First-principles data

bare Rh(111), surface Rh atom (bonded to 9 Rh, and to Ru of the adsorbate; level with the adsorbate-free surface's top heavy atom) beside the adsorbed product of the step Ru(dmbd)(CO)3 → Ru(dmbd)(CO)2* + CO* (dmbd = 2,3-dimethylbutadiene), coverage 1.01 per nm² by PBEsol ΔSCF on r2SCAN+rVV10 geometries (remark: its lab check passed, but had no case like this; the product may have lower forms) → core-level Rh 3d5/2 binding energy (from the Fermi level, calibrated to one measured line) 306.91 eV, core-level Rh 3d5/2 binding-energy shift (relative to the substrate's own line) -0.30 eV